{"formula": "reduced-density amorphous InGaZnO4 (ρ = 5.24 g cm⁻³)", "case": "O atom (neighbours Ga at 1.84 Å (which has 4 O), In at 2.11 Å (5 O), In at 2.12 Å (4 O); 2.98 Å from the defect) at an O vacancy (charge +2; the missing O was bonded to 2 In and 2 Zn; nearest metals Zn at 2.3 Å, In at 2.5 Å, Zn at 3.1 Å, Ga at 3.3 Å and In at 3.3 Å), broadened by 1 eV, energy scale aligned to the experimental peak of ZnO", "xc": "r²SCAN with half a core hole", "remark": "not checked against measurements; a learned potential made the glass", "peak absorption cross section at the oxygen K edge (1st peak out of 3) [Mb]": 0.77, "σ_peak (O K-edge, 2nd of 3 peaks) [Mb]": 1.19, "O K-edge NEXAFS cross section at the 3rd of 3 maxima [Mb]": 0.39}